DFT results

Calculations on Cu4Hg2SnGeS8 in Amm2 with DFT-r2SCAN yield an energy of mixing from Cu2HgSnS4 and Cu2HgGeS4 in the I-42m structure of 4.675 meV/atom.